Simulation summary

LDA predicts that Pt3Al (I4/mcm) has a density of states within about 0.4 eV of the Fermi level of 0.515 states/eV per atom.
r2SCAN predicts that Re substituting for Mn in B2 MnPd (Pm-3m) (1 in 16) has a density of states within about 0.4 eV of the Fermi level of 0.507 states/eV per atom, a spin polarisation near the Fermi level of 1.17 % and a largest spin moment on one atom of 4.316 μB.
TM predicts that a neutral P vacancy (next to 3 Cu) in Sr2CoCuP2 (P-6m2) (24-atom cell) has a density of states within about 0.4 eV of the Fermi level of 0.547 states/eV per atom, a spin polarisation near the Fermi level of -34.23 % and a largest spin moment on one atom of 0.949 μB.
HSE06 gives Ga_Zn (site 2 of 3) in orthorhombic Sr2Zn4In3Ge (C222, #21) (1/12 substitution) a density of states within about 0.4 eV of the Fermi level of 0.297 states/eV per atom.
optB88-vdW predicts that Zr_Ti in 1T-TiTe2 (1/9 substitution) has a density of states within about 0.4 eV of the Fermi level of 0.535 states/eV per atom.
rVV10 predicts that Ru substituting for Ga in Heusler Co2MnGa (Fm-3m) (1 in 8) has a density of states within about 0.4 eV of the Fermi level of 0.690 states/eV per atom, a spin polarisation near the Fermi level of 50.39 %, a net spin moment of the cell of 37.01 μB and a largest spin moment on one atom of 2.779 μB.
HSE06 predicts that Vac_O^0 in cubic YCu6O8 (Fm-3m, #225) (cell size N_atoms = 60) (remark: doubtful: a missing or small moment may come from starting with too little spin, or none) has a density of states within about 0.4 eV of the Fermi level of 0.304 states/eV per atom.
r2SCAN predicts that Ca_Bi^0 (next to 6 Bi, 4 Ca and 2 In) in tetragonal Ca2InBi5 (I4/mmm, #139) (cell size N_atoms = 32) has a density of states within about 0.4 eV of the Fermi level of 0.485 states/eV per atom.
LDA (VWN) predicts that η-AuSn4 (Ccce) has a density of states within about 0.4 eV of the Fermi level of 0.430 states/eV per atom.
r2SCAN+D3(BJ)-ATM gives V4C2PS (P-6m2) a density of states within about 0.4 eV of the Fermi level of 0.571 states/eV per atom.
PBEsol gives O_B in orthorhombic SrRh2B2 (Fddd, #70) (1/12 substitution) a density of states within about 0.4 eV of the Fermi level of 0.281 states/eV per atom.
PBEsol gives a neutral Ge vacancy in CaCoPdGe2 (I-4m2) (25-atom cell) a density of states within about 0.4 eV of the Fermi level of 0.652 states/eV per atom, a spin polarisation near the Fermi level of -5.58 %, a net spin moment of the cell of 0.801 μB and a largest spin moment on one atom of 0.467 μB.